- defect chalcopyrite zinc gallium selenide: TASK calculated smallest direct gap 2.881 eV [measured: band gap 2.2 eV (defect chalcopyrite, 298 K, approximate)]
- Al3BP3As (#25), +0.5% biaxial strain parallel to (001): ωB97X calculated smallest direct gap 6.112 eV
- InTl2Rb3O6 (#12): HSE06 hybrid DFT calculated smallest direct gap 2.506 eV
- strontium aluminum niobate (#123): HSE06 hybrid DFT calculated smallest direct gap 2.533 eV
- IrCdNaH6 (#216), at p = 2.5 GPa: DFT-LDA calculated smallest direct gap 3.651 eV
- Sn2GeSi5 (Cmm2): HSE06 hybrid DFT calculated smallest direct gap 0.742 eV
- Ga4PAs2Sb (#82), [110] axis strained uniaxially by -1%: HSE06 hybrid DFT calculated smallest direct gap 1.149 eV, energy relative to the unstrained cell 0.881 meV/atom, uniaxial stress, positive in tension -1.200 GPa
- Ga2Al3P5 (Cm): GGA-PBEsol calculated smallest direct gap 1.934 eV
- SnAg2MgTe4 (#82): DFT-LDA calculated smallest direct gap 0.148 eV
- Ga2In3P3As2 (#44): BEEF-vdW (remark: doubtful: the gap is so narrow that the bands may be crossed or inverted) calculated smallest direct gap 0.099 eV
- SrSc2TiO6 (P-3m1): DD-r²SCANH calculated smallest direct gap 4.095 eV
- Hg3Cd2ZnTe6 (#156): HSE06 hybrid DFT calculated smallest direct gap 0.591 eV
- Zn4Ca2S2TeSe3 (#5): HSE06 hybrid DFT calculated smallest direct gap 2.327 eV
- NaLiCs2S2 (C2/m): r2SCAN meta-GGA calculated smallest direct gap 2.534 eV
- GeBiTe2Se (#5), -1% biaxial strain parallel to (001): HSE06+D3(BJ) calculated smallest direct gap 0.512 eV, energy relative to the unstrained cell 1.497 meV/atom, mean in-plane stress, positive in tension -0.808 GPa
- BeZnO2 (I-42d): DD-r²SCANH calculated smallest direct gap 5.780 eV
- InAl4As3Bi2 (#44): WC (remark: doubtful: the gap is so narrow that the bands may be crossed or inverted) calculated smallest direct gap 0.119 eV
- Ba3PCl3 (#221), in the unit cell of Sr3PCl3: GLLB-SC calculated smallest direct gap 1.364 eV
- ZnGeO3 (C2/m), on the lattice of ZnSnO3: mBEEF calculated smallest direct gap 1.433 eV
- LuYPAsO8 (#119): GGA-PBEsol calculated smallest direct gap 4.276 eV
- TiHf2SiO8 (#119): HSE06 hybrid DFT calculated smallest direct gap 5.526 eV
- spinel Ge2SiN4, +2% biaxial strain parallel to (111): DFT-LDA calculated smallest direct gap 1.359 eV
- Na2SnTeO6 (R3): TASK calculated smallest direct gap 4.414 eV
- Na4AuBr3 (Cmmm): r2SCAN meta-GGA calculated smallest direct gap 2.837 eV
- C2H2O4 (P21/c), at 1 GPa: GW (G₀W₀@HSE06) calculated smallest direct gap 7.508 eV
- SbNO (#9), +0.5% biaxial strain parallel to (001): rev-vdW-DF2 calculated smallest direct gap 1.476 eV
- chalcopyrite zinc germanium arsenide: evGW0@r²SCAN calculated smallest direct gap 1.219 eV [measured: band gap 1.15 eV (chalcopyrite, at Γ)]
- InAl3Sb4 (Amm2): r2SCAN meta-GGA calculated smallest direct gap 1.175 eV
- VNbMgO2F8 (#8): r²SCAN+D3(BJ) calculated smallest direct gap 3.141 eV
- Al2SSe2 (Imm2): r²SCANh calculated smallest direct gap 3.271 eV
- SrSiO3 (P212121), on the lattice of BaSiO3: GGA-PBEsol calculated smallest direct gap 4.477 eV
- TiHf2SiC4 (#156): B3LYP calculated smallest direct gap 2.354 eV